When tetragonal Ta₂Y₂GeSi (No. 99) is calculated with r2SCAN, the product of resistivity and electron mean free path along the least favourable axis is 61.4 ×10⁻¹⁶ Ω m² and the charge-current spin polarization Pj is 27 %.